Calculated properties

When rhombohedral Mn2ZrSnO6 [R3, #146] is calculated with LDA, the largest spin moment on one atom is 4.608 μB.
When monoclinic Sr2CoB2O6 [P21/c, #14] is calculated with PBE+U, the largest spin moment on one atom is 2.680 μB.